Computed values

Compound & Symmetry & Theory & Remark & Result \\
\hline
La$_{2}$O(CN$_{2}$)$_{2}$ & No. 15 & r2SCAN shifted to the HSE06 gap & - & static refractive index n(0) 2.08; high-frequency relative permittivity 4.33; index of refraction at 589 nm 2.13; static electronic birefringence 0.344; double refraction for 589 nm light 0.378; Abbe number (ν$_{d}$) 29 \\
La$_{2}$MgVO$_{6}$ & No. 14 & r2SCAN+U shifted to the HSE06 gap & - & static refractive index n(0) 2.12; high-frequency relative permittivity 4.50; index of refraction at 589 nm 2.17; static electronic birefringence 0.094; double refraction for 589 nm light 0.108; Abbe number (ν$_{d}$) 29 \\
KLi$_{2}$SbI$_{6}$ & No. 148 & r2SCAN+rVV10 shifted to the HSE06 gap & - & static refractive index n(0) 2.20; high-frequency relative permittivity 4.83; index of refraction at 589 nm 2.38; static electronic birefringence 0.081; double refraction for 589 nm light 0.119; Abbe number (ν$_{d}$) 7.5 \\
PbCrIO6 & P312 & r2SCAN shifted to the HSE06 gap & - & static refractive index n(0) 2.08; high-frequency relative permittivity 4.31; index of refraction at 589 nm 2.15; static electronic birefringence 0.070; double refraction for 589 nm light 0.089; Abbe number (ν$_{d}$) 20 \\
PtScF6 & P-1 & r2SCAN shifted to the HSE06 gap & - & static refractive index n(0) 1.66; high-frequency relative permittivity 2.74; index of refraction at 589 nm 1.69; static electronic birefringence 0.083; double refraction for 589 nm light 0.114; Abbe number (ν$_{d}$) 22 \\
YBi15Ti12O48 & P1 & r2SCAN shifted to the HSE06 gap & - & static refractive index n(0) 2.36; high-frequency relative permittivity 5.57; index of refraction at 589 nm 2.44; static electronic birefringence 0.050; double refraction for 589 nm light 0.060; Abbe number (ν$_{d}$) 23 \\
AgAs2 & P21/c & r2SCAN shifted to the HSE06 gap & - & static refractive index n(0) 3.82; high-frequency relative permittivity 14.6; index of refraction at 589 nm 4.26; static electronic birefringence 0.119; double refraction for 589 nm light 1.132; direct absorption onset at α = 1 μm⁻¹ 1.31 eV \\
ErYO$_{2}$(CN$_{2}$) & No. 156 & r2SCAN shifted to the HSE06 gap & - & static refractive index n(0) 1.94; high-frequency relative permittivity 3.78; index of refraction at 589 nm 1.98; static electronic birefringence 0.326; double refraction for 589 nm light 0.356; Abbe number (ν$_{d}$) 38 \\
In$_{2}$Ga$_{4}$O$_{9}$ & No. 165 & r2SCAN shifted to the HSE06 gap & - & static refractive index n(0) 1.96; high-frequency relative permittivity 3.84; index of refraction at 589 nm 2.00; static electronic birefringence 0.033; double refraction for 589 nm light 0.033; Abbe number (ν$_{d}$) 35 \\
Li$_{6}$CaCeO$_{6}$ & No. 163 & r2SCAN shifted to the HSE06 gap & - & static refractive index n(0) 1.78; high-frequency relative permittivity 3.18; index of refraction at 589 nm 1.82; static electronic birefringence 0.032; double refraction for 589 nm light 0.036; Abbe number (ν$_{d}$) 33 \\
Rb$_{5}$H$_{4}$Cl & No. 71 & r2SCAN+rVV10 shifted to the HSE06 gap & - & static refractive index n(0) 1.59; high-frequency relative permittivity 2.54; index of refraction at 589 nm 1.63; static electronic birefringence 0.008; double refraction for 589 nm light 0.010; Abbe number (ν$_{d}$) 20 \\
MnIn$_{2}$HfO$_{6}$ & No. 146 & r2SCAN+U shifted to the HSE06 gap & - & static refractive index n(0) 2.01; high-frequency relative permittivity 4.06; index of refraction at 589 nm 2.07; static electronic birefringence 0.056; double refraction for 589 nm light 0.066; direct absorption onset at α = 1 μm⁻¹ 3.03 eV \\
CsNiRhBr6 & P312 & r2SCAN+U+rVV10 shifted to the HSE06 gap & - & static refractive index n(0) 1.99; high-frequency relative permittivity 3.94; index of refraction at 589 nm 2.09; static electronic birefringence 0.079; double refraction for 589 nm light 0.118; Abbe number (ν$_{d}$) 10 \\
Cs$_{2}$LiTmBr$_{6}$ & No. 225 & r2SCAN+rVV10 shifted to the HSE06 gap & 4f levels left out & static refractive index n(0) 1.81; high-frequency relative permittivity 3.27; index of refraction at 589 nm 1.84; Abbe number (ν$_{d}$) 34; direct absorption onset at α = 1 μm⁻¹ 5.70 eV; calculated absorption threshold measured from the band-gap energy 0.19 eV \\
C21H16O2S & P1 & r2SCAN+rVV10 shifted to the HSE06 gap & - & static refractive index n(0) 1.82; high-frequency relative permittivity 3.31; index of refraction at 589 nm 1.87; static electronic birefringence 0.236; double refraction for 589 nm light 0.260; Abbe number (ν$_{d}$) 21 \\
half-Heusler HfRhSb & - & r2SCAN shifted to the HSE06 gap & - & static refractive index n(0) 3.76; high-frequency relative permittivity 14.1; index of refraction at 589 nm 4.69; direct absorption onset at α = 1 μm⁻¹ 2.18 eV; calculated absorption threshold measured from the band-gap energy 0.71 eV; direct absorption onset at α = 10 μm⁻¹ 2.25 eV \\
NH$_{4}$SmHP$_{3}$O$_{10}$ & No. 2 & r2SCAN+rVV10 shifted to the HSE06 gap & - & static refractive index n(0) 1.61; high-frequency relative permittivity 2.60; index of refraction at 589 nm 1.62; static electronic birefringence 0.016; double refraction for 589 nm light 0.017; Abbe number (ν$_{d}$) 80 \\
NaLi$_{3}$Ce$_{2}$Se$_{6}$ & No. 12 & r2SCAN shifted to the HSE06 gap & - & static refractive index n(0) 2.73; high-frequency relative permittivity 7.45; index of refraction at 589 nm 3.26; static electronic birefringence 0.266; double refraction for 589 nm light 0.384; direct absorption onset at α = 1 μm⁻¹ 1.55 eV \\
KCdGeBr$_{5}$ & No. 15 & r2SCAN+rVV10 shifted to the HSE06 gap & - & static refractive index n(0) 2.03; high-frequency relative permittivity 4.13; index of refraction at 589 nm 2.14; static electronic birefringence 0.115; double refraction for 589 nm light 0.173; Abbe number (ν$_{d}$) 11 \\
CaHfO3 & P4mm & r2SCAN shifted to the HSE06 gap & - & static refractive index n(0) 1.92; high-frequency relative permittivity 3.70; index of refraction at 589 nm 1.96; static electronic birefringence 0.011; double refraction for 589 nm light 0.012; Abbe number (ν$_{d}$) 41 \\
CsAgYBr$_{6}$ & No. 5 & r2SCAN+rVV10 shifted to the HSE06 gap & - & static refractive index n(0) 1.96; high-frequency relative permittivity 3.85; index of refraction at 589 nm 2.34; static electronic birefringence 0.354; double refraction for 589 nm light 1.175; direct absorption onset at α = 1 μm⁻¹ 1.29 eV \\
Sr2VMoO6 & Cmme & r2SCAN+U shifted to the HSE06 gap & - & static refractive index n(0) 3.11; high-frequency relative permittivity 9.68; static electronic birefringence 1.080; double refraction for 589 nm light 2.151; direct absorption onset at α = 1 μm⁻¹ 0.99 eV; calculated absorption threshold measured from the band-gap energy 0.29 eV \\
SrHgO$_{2}$ & No. 166 & r2SCAN shifted to the HSE06 gap & - & static refractive index n(0) 1.91; high-frequency relative permittivity 3.66; index of refraction at 589 nm 1.97; static electronic birefringence 0.320; double refraction for 589 nm light 0.359; Abbe number (ν$_{d}$) 24 \\
Gd$_{2}$NF$_{3}$ & No. 72 & r2SCAN shifted to the HSE06 gap & - & static refractive index n(0) 1.88; high-frequency relative permittivity 3.53; index of refraction at 589 nm 1.92; static electronic birefringence 0.066; double refraction for 589 nm light 0.075; Abbe number (ν$_{d}$) 31 \\
BaPm$_{2}$PdO$_{5}$ & No. 127 & r2SCAN shifted to the HSE06 gap & - & static refractive index n(0) 2.16; high-frequency relative permittivity 4.65; index of refraction at 589 nm 2.21; static electronic birefringence 0.061; double refraction for 589 nm light 0.075; Abbe number (ν$_{d}$) 28 \\
Rb$_{2}$(OH)Br & No. 11 & r2SCAN+rVV10 shifted to the HSE06 gap & - & static refractive index n(0) 1.58; high-frequency relative permittivity 2.50; index of refraction at 589 nm 1.60; static electronic birefringence 0.007; double refraction for 589 nm light 0.007; Abbe number (ν$_{d}$) 45 \\
LaTa$_{3}$O$_{9}$ & No. 11 & r2SCAN shifted to the HSE06 gap & - & static refractive index n(0) 2.12; high-frequency relative permittivity 4.49; index of refraction at 589 nm 2.17; static electronic birefringence 0.109; double refraction for 589 nm light 0.125; Abbe number (ν$_{d}$) 29 \\
Rb$_{2}$DyTmSe$_{4}$ & No. 10 & r2SCAN+rVV10 shifted to the HSE06 gap & - & static refractive index n(0) 2.27; high-frequency relative permittivity 5.15; index of refraction at 589 nm 2.41; static electronic birefringence 0.102; double refraction for 589 nm light 0.141; direct absorption onset at α = 1 μm⁻¹ 3.52 eV \\
Tl$_{4}$AtCl$_{3}$ & No. 65 & r2SCAN shifted to the HSE06 gap with spin–orbit coupling & - & static refractive index n(0) 2.34; high-frequency relative permittivity 5.48; index of refraction at 589 nm 2.65; static electronic birefringence 0.024; double refraction for 589 nm light 0.080; direct absorption onset at α = 1 μm⁻¹ 2.11 eV \\
Al$_{4}$Sb$_{3}$As & No. 215 & r2SCAN+rVV10 shifted to the HSE06 gap & - & static refractive index n(0) 3.09; high-frequency relative permittivity 9.53; index of refraction at 589 nm 3.50; direct absorption onset at α = 1 μm⁻¹ 1.74 eV; calculated absorption threshold measured from the band-gap energy 0.31 eV; direct absorption onset at α = 10 μm⁻¹ 2.80 eV \\
NaPb$_{2}$ScO$_{6}$ & No. 146 & r2SCAN shifted to the HSE06 gap & - & static refractive index n(0) 2.29; high-frequency relative permittivity 5.27; index of refraction at 589 nm 2.60; static electronic birefringence 0.064; double refraction for 589 nm light 0.116; direct absorption onset at α = 1 μm⁻¹ 2.08 eV \\
ZnSnSbP & No. 9 & r2SCAN+rVV10 shifted to the HSE06 gap & - & static refractive index n(0) 3.61; high-frequency relative permittivity 13.0; index of refraction at 589 nm 4.52; static electronic birefringence 0.311; double refraction for 589 nm light 0.459; direct absorption onset at α = 1 μm⁻¹ 1.11 eV \\